Mg2CdSe3 (space group No. 9) was studied in MS0 (remark: doubtful), where its harmonic mean of the directional hole effective masses equals 0.513 m0.
SrCaY4O8 (space group Amm2) was studied in DFT (r2SCAN) (remark: doubtful), where its harmonic mean of the directional hole effective masses equals 1.445 m0.